Simulation summary

Sr6Ca2N4Se (R3m) by r2SCAN+D3(BJ)-ATM -> CBM effective mass 1.34 mₑ
Tl2ThSnS4 (P2/m) by vdW-DF-cx -> CBM effective mass 0.35 mₑ
Na3InCl6 (R-3) by DFT (r2SCAN) -> CBM effective mass 0.71 mₑ
SrPbCu4O4 (I-4m2) by DFT (r2SCAN) -> CBM effective mass 0.70 mₑ
Ga2Al2N3P (Cmm2) by mTASK -> CBM effective mass 0.23 mₑ
Bi2Se2ICl (Cm) by DFT (LDA) -> CBM effective mass 0.36 mₑ
InAl2As2P (Pm) by DFT (r2SCAN) (remark: doubtful) -> CBM effective mass 0.33 mₑ
Al2CTe (I-42d) by mTASK -> CBM effective mass 0.27 mₑ
YHCl2 (P63/mmc) by rVV10 -> CBM effective mass 0.79 mₑ
InAl3Sb3As (R3m) by DFT (r2SCAN) (remark: doubtful: the gap is so narrow that the bands may be inverted) -> CBM effective mass 0.08 mₑ
NaTlCdSe2 (C2/m) by DFT (r2SCAN) -> CBM effective mass 0.23 mₑ
CaZrCl6 (Fm-3m) by DFT (r2SCAN) (remark: doubtful) -> CBM effective mass 1.23 mₑ
Al5PAs4 (I-4m2) by DFT-PBEsol (remark: doubtful) -> CBM effective mass 0.32 mₑ
Zn3TeN4 (I-42m) by HLE17 -> CBM effective mass 0.15 mₑ
LiAlS2 (R-3m) by hybrid DFT (HSE06) -> CBM effective mass 0.50 mₑ
Pb3CdS4 (C2/m) by mBJ (remark: doubtful) -> CBM effective mass 0.33 mₑ
Sr2SiO4 (I4/mmm) by rMS-RPBEl -> CBM effective mass 0.39 mₑ
Mg2In2Se5 (P-3m1) by rev-vdW-DF2 -> CBM effective mass 0.09 mₑ
AgGa4AlTe8 (P-42m) by HISS+SOC -> CBM effective mass 0.21 mₑ
KNO2 (C2) by DFT (LDA) (remark: doubtful) -> CBM effective mass 2.74 mₑ
Zn2GeTe4 (I-42m) by DFT (r2SCAN) -> CBM effective mass 0.47 mₑ
Pb5HgSe6 (C2/m) by hybrid DFT (HSE06) -> CBM effective mass 0.18 mₑ
YBiO2S (P3m1) by DFT-PBEsol -> CBM effective mass 0.55 mₑ
Mg2Nb2O7 (C2/m) by vdW-DF-cx -> CBM effective mass 1.87 mₑ
Ba2CaZnC4O12 (Pm) by DFT (r2SCAN) -> CBM effective mass 1.02 mₑ
Bi2Ge2O7 (C2/m) by DFT-PBEsol -> CBM effective mass 0.53 mₑ
GaAl2N3 (I-4m2), (001) plane strained biaxially by -2% by MS2 -> CBM effective mass 0.38 mₑ
Th2As2Se (P-3m1) by mBEEF -> CBM effective mass 0.26 mₑ
Al5P2As2Sb (I-4m2) by DFT-PBEsol (remark: doubtful) -> CBM effective mass 0.42 mₑ
CsKRbBiF6 (R3) by DFT (r2SCAN) -> CBM effective mass 1.99 mₑ
HgZn4Se3Te2 (Imm2) by DFT (r2SCAN) -> CBM effective mass 0.09 mₑ
CaB2GeO6 (R-3) by DFT (r2SCAN) -> CBM effective mass 1.31 mₑ